| formula | symmetry | method | formation enthalpy [eV atom⁻¹] |
|---|---|---|---|
| VTi2HfSi4 | Pmm2 | PBEsol | -0.5 |